Computed values

Within HSE06 on r²SCAN geometries, an O atom (bonded to 1 In, 1 Ga and 1 Zn; to 1 In, 1 Ga and 2 Zn without the defect; 2.59 Å from the defect) at an O vacancy (charge +2; the missing O was bonded to 3 In and 1 Zn; nearest metals In at 2.2 Å, In at 2.4 Å, In at 2.8 Å, In at 3.3 Å and Zn at 3.5 Å) in low-density non-crystalline InGaZnO4 (mass density 5.53 g/cm³) (remark: such values missed their lab check; a learned potential made the glass; includes a lasting rearrangement of the glass) is found to have a ¹⁷O quadrupole coupling C_Q (eQV_zz/h) of 4.66 MHz.